Calculated properties

r²SCAN+rVV10 gives R-3m KLaS2(10-11) on I-42d CuInS2(110) a work of separation of 0.577 J/m², a shortest distance across of 2.31 Å and an interface dipole of -1.70 eV.
r²SCAN+rVV10 predicts that P4/nmm CuMnAs(100)/P6$_3$/mmc C(0001) has a work of separation of 0.399 J/m², a shortest distance across of 3.41 Å and a contact potential of 0.0607 eV.
r²SCAN+rVV10 predicts that R-3m BaGeF6(11-20) on R-3m KLaTe2(0001) has a work of separation of 0.178 J/m², a shortest distance across of 2.62 Å and an interface dipole of 0.181 eV.
r²SCAN+rVV10 predicts that I23 Bi12SiO20(100) on R-3m B(01-12), fit 2 has a work of separation of 2.91 J/m², a shortest distance across of 1.42 Å and an interface dipole of -1.23 eV.
r²SCAN+rVV10 predicts that Fm$\bar{3}$m BaSe(100)/Fm$\bar{3}$m SrTe(100) has a work of separation of 0.855 J/m², a shortest distance across of 3.22 Å and an interface dipole of -0.677 eV.
r²SCAN+rVV10 gives Fm-3m CaO(100) on F-43m BeSe(100) a work of separation of 1.41 J/m², a shortest distance across of 1.55 Å and an interface dipole of -3.19 eV.
r²SCAN+rVV10 predicts that P2$_1$/c La$_2$SiO$_5$(100)/P2$_1$/c TaON(100) has a work of separation of 1.11 J/m², a shortest distance across of 1.99 Å and an interface dipole of -1.66 eV.
r²SCAN+rVV10 predicts that P63/mmc C(0001) on Pm-3m CsAu(110) (remark: this method failed a lab check: work of separation) has a work of separation of 0.319 J/m².